* (100)-oriented ordered PbSe0.4Te0.6 surface [No. 139], slab thickness = 4.5 Å: mBEEF conduction band minimum below the vacuum level 3.58 eV